Computed values

HSE06+SOC run on Sb2Se2S [R3m] finished: intrinsic electron or hole concentration at room temperature = 1.4e+14 cm⁻³, intrinsic electron or hole concentration at 600 K = 1.1e+17 cm⁻³, intrinsic electron or hole concentration at 900 K = 1.6e+18 cm⁻³
HSE06+SOC run on Bi₂WO₆ [P4₂/mnm], p-type carriers finished: Seebeck coefficient at 600 K and a carrier concentration of 1e+18 cm⁻³ = 570 uV/K, Seebeck coefficient at 600 K and a carrier concentration of 1e+19 cm⁻³ = 374 uV/K, Seebeck coefficient at 600 K and a carrier concentration of 1e+20 cm⁻³ = 199 uV/K, Seebeck coefficient at 600 K and a carrier concentration of 1e+21 cm⁻³ = 109 uV/K